DFT results

| crystal | space group | functional | bulk modulus [GPa] |
|---|---|---|---|
| ilmenite NaSbO3 | R-3, #148 | r²SCAN+rVV10 | 89 |
| SrCd2As2 | P-3m1 | r²SCAN | 53 |
| CuZn2V2O8 | P-1, #2 | r²SCAN+U+rVV10 | 86 |
| CaCu2O4 | I41/a | r²SCAN | 132 |